Simulation summary

According to PBE, Al₅P₃As₂ (112̄0) in #160 (7.9 Å film) has an electron affinity of 4.46 eV.
According to PBEsol, monoclinic InGaO₃ (100) (12.7 Å film) has an electron affinity of 4.96 eV.
At the revPBE+D3(BJ) level, In₃PAsSb (100) in #44 (8.7 Å film) shows an electron affinity of 3.76 eV.
According to PBE, Ga₂Al₂As₃Sb (112̄0) in #160 (8.3 Å film) has an electron affinity of 4.01 eV.
According to PBE+D3(BJ), a nanosheet of GeAsSe in #52 (2 layers) has an electron affinity of 3.93 eV.
At the HSE06@PBE level, Pb₂SSe (110) in #99 (18.4 Å film) shows an electron affinity of 3.38 eV.
At the PBE level, In₂GaAl₂Sb₅ (112̄0) in #160 (6.8 Å film) shows an electron affinity of 4.53 eV.
According to HSEsol, ScInN₂ (110) in #123 (9.1 Å film) has an electron affinity of 3.44 eV.
According to PBE+D3(BJ), a nanosheet of BiSbSe₃ in #160 (2 layers) (remark: doubtful) has an electron affinity of 5.04 eV.
According to r²SCAN, a thin film exposing the (112̄0) face of Al₄C₂Si (about 7 Å thick (on the ordered crystal's own axes), with Ge for the outermost Si) has an electron affinity of 3.80 eV.
According to PBE, PbSnSeTe (112̄0) in #160 (4.5 Å film) has an electron affinity of 3.57 eV.
According to PBEsol+D3(BJ), a nanosheet of Al₂SeS in #156 (1 layer) has an electron affinity of 4.05 eV.
According to SCAN, Cd₂Sn₃O₈ (110) in #12 (10.9 Å film) has an electron affinity of 5.56 eV.
At the r2SCAN+rVV10 level, a nanosheet of WSSe in #164 (1 layer) (remark: doubtful) shows an electron affinity of 4.05 eV.
According to rVV10, PbCdSSe (112̄0) in #156 (4.1 Å film) has an electron affinity of 4.59 eV.
At the PBE+D3 level, CdZn₃O₄ (112̄0) in #156 (8.2 Å film) shows an electron affinity of 4.85 eV.
At the MS2 level, In₃As₂Sb (112̄0) in #156 (6.6 Å film) shows an electron affinity of 4.58 eV.
At the PBE0@PBE level, a sheet of monoclinic As2Se3 in P21/c (1 layer) shows an electron affinity of 3.02 eV.
At the PBE level, ZnBi (001) in #61 (4.1 Å film) shows an electron affinity of 2.95 eV.
According to revPBE, NaCl-type TlI (001) (7.1 Å film) has an electron affinity of 2.50 eV. As measured, TlI (Cmcm) has an electron affinity of 3 eV (p-type).
According to PBE+D3(BJ), a sheet of CdCl2 in R-3m (3 layers) has an electron affinity of 4.31 eV.
At the PBEsol level, CaCd₂As₂ (112̄0) in #164 (8.7 Å film) shows an electron affinity of 3.82 eV.
According to PBEsol, In₂GaSb₃ (112̄0) in #156 (6.8 Å film) has an electron affinity of 4.56 eV.
At the PBEsol level, CdSb (010) in #61 (8.3 Å film) shows an electron affinity of 3.91 eV.